Calculated properties

Compound; Symmetry; System; Theory; Remark; Result; expt.
suredaite (SnPbS3); -; -; DFT (r2SCAN); -; theoretical band gap E_g 1.34 eV; band gap = 1.05 eV (orthorhombic)
NbS2; -; nanosheet; DFT (r2SCAN); -; mean density of states in a window of roughly ±0.4 eV centred on E_F 0.479 states/eV per atom; -
PdF4; Cmce, no. 64; -; r2SCAN+D3(BJ); -; ΔE_f -1.27 eV/atom; -
Li8Te3S; Pm-3m, no. 221; -; DFT (PBEsol); -; bulk modulus B 30 GPa; -
HgCd3Te4; Amm2, no. 38; Se(Te) center (next to 4 Cd), 1-in-16 replacement; hybrid DFT (HSE06); doubtful: it includes the strain energy of another functional's geometry; substitutional energy -0.25 eV; -
Sn2Rh3CoSc2; Fmmm, no. 69; -; DFT (r2SCAN); -; "density 8.960 g cm⁻³; mean NN distance 2.754 Å; a 6.994 Å; b 8.512 Å; c lattice constant 8.654 Å; mean nearest-neighbour (NN) distance of cobalt for a coordination number of 8 2.768 Å"; -
(10-10)-oriented Cu7Pd2 surface; P-31m, no. 162; film thickness 7.8 Å; hybrid DFT (HSE06); doubtful; workfunction 4.25 eV; -
alpha-PbO2-type GeO2; -; B(Ge) center, 1-in-8 replacement; DFT (PBEsol); -; "theoretical maximum bandgap in the neighbourhood of the Fermi energy 1.769 eV; theoretical HOMO-LUMO gap 0.070 eV"; undoped GeO2 (amorphous): optical gap = 5.63 eV
Ga2In2PAs3; P3m1, no. 156; Ga(P)[0] center, calculated in a cell of 32 atoms; mBEEF; -; theoretical HOMO-LUMO gap 0.000 eV; -
Hg2Ge2PAs3; C2, no. 5; -; DFT (r2SCAN); -; "a 12.66 Å; b 5.928 Å; c lattice constant 5.898 Å; conventional unit-cell parameter β 117.1 deg"; -
AlIn5As2Sb4; Pmm2, no. 25; v(In)[0] center (site 5 of 5), 24-atom simulation cell, with respect to the elemental phases; DFT (r2SCAN); doubtful: it includes the strain energy of another functional's geometry; E_f -0.10 eV; -
Pt3MgO8; R-3m, no. 166; Cu(i)[0] center, calculated in a cell of 48 atoms; r2SCAN+D3(BJ); doubtful; "net spin magnetisation per cell 0.998 μ_B; maximum atom-resolved spin moment 0.426 μ_B"; -
TiMnSb; Pnma; (010) surface, 3.8 Å film; DFT-LDA; doubtful: it includes the strain energy of another functional's geometry; surface energy σ 1.55 J/m²; -
(110)-oriented RuCs2Cl6 surface; Fm-3m, no. 225; film thickness 7.2 Å; AM05; -; workfunction 5.36 eV; -
TaMo3Ge4Si4; Pm; Al substituting for Si (next to 3 Ge, 3 Mo, 2 Si and 2 Ta), 1 in 8; DFT (r2SCAN); -; substitutional energy 0.60 eV; -
PdScLiGe; F-43m, no. 216; -; hybrid DFT (HSE06); doubtful: it includes the strain energy of another functional's geometry; ΔE_f -0.88 eV/atom; -
Zr2TaSnSe8; Pm; sheet, 2 layers; HISS; -; theoretical band gap E_g 0.00 eV; -
In4N3As; Pmm2, no. 25; Si(In) center (next to 2 N), 1-in-16 replacement; hybrid DFT (HSE06); -; mean density of states in a window of roughly ±0.4 eV centred on E_F 0.063 states/eV per atom; -
Hf2SnGeO8; Pm; Ta substituting for Sn, 1 in 4; MACE-MPA-0+D3(BJ) (machine-learned potential); -; substitutional energy -3.81 eV; -
Ti2NbCN2; I4/mmm; neutral C interstitial, 30-atom cell, from the pure elements; OFR2; doubtful: it includes the strain energy of another functional's geometry; E_f 4.69 eV; -
Sn2Se3; R-3c, no. 167; -; PET-OMAD-S (machine-learned potential); -; ΔE_f -0.32 eV/atom; -
Pt6Cu5; P1; Co substituting for Cu (site 4 of 5), 1 in 15; r2SCAN+rVV10; -; "mean density of states in a window of roughly ±0.4 eV centred on E_F 0.690 states/eV per atom; near-E_F spin polarization -5.68 %; net spin magnetisation per cell 3.09 μ_B; maximum atom-resolved spin moment 2.267 μ_B"; -
NiSe2O5; C2/c, no. 15; Ga(Ni) center, 1-in-4 replacement; r2SCAN+rVV10; -; "net spin magnetisation per cell 1 μ_B; maximum atom-resolved spin moment 1.702 μ_B"; -
Sn4GeSe10; P-3m1; neutral Li interstitial, 45-atom cell, from the pure elements; r2SCAN+rVV10; doubtful: it includes the strain energy of another functional's geometry; E_f -1.76 eV; -
(11-20)-oriented NiMg2Si surface; P63/mmc, no. 194; film thickness 6.1 Å; hybrid DFT (HSE06); doubtful: it includes the strain energy of another functional's geometry; surface energy σ 1.18 J/m²; -
Mg2SiTe4; I-42m, no. 121; Bi(Si) center, 1-in-8 replacement; r2SCAN+D3(BJ)-ATM; -; substitutional energy 0.91 eV; -
SnGeTe3; Ima2, no. 46; -; MACE-MPA-0 (machine-learned potential); doubtful: it relaxed to a cell whose proportions differ from the given one's by over 8%; volume 34.7 Å³ per atom; -
ZrSc2Mg; P4/mmm, no. 123; Hf(Zr) center, 1-in-8 replacement; OFR2; -; mean density of states in a window of roughly ±0.4 eV centred on E_F 1.075 states/eV per atom; -
SnAuRuEr; I-4m2, no. 119; -; HSE12s; -; volume 19.1 Å³ per atom; -
CaNi4O8; R-3m; Cl substituting for O (site 1 of 2), 1 in 16; hybrid DFT (HSE06); -; "theoretical maximum bandgap in the neighbourhood of the Fermi energy 1.161 eV; theoretical HOMO-LUMO gap 1.161 eV; net spin magnetisation per cell 5 μ_B; maximum atom-resolved spin moment 1.698 μ_B"; -
(010)-oriented Bi3SeS3 surface; P21/m, no. 11; film thickness 3.8 Å; DFT (r2SCAN); doubtful; mean density of states in a window of roughly ±0.2 eV centred on E_F 0.308 states/eV per atom; -
GaN; P42/mnm, no. 136; v(Ga)[0] center, 32-site supercell, μ_Ga at the Ga-rich limit; hybrid DFT (HSE06); doubtful: it includes the strain energy of another functional's geometry; E_f 7.76 eV; -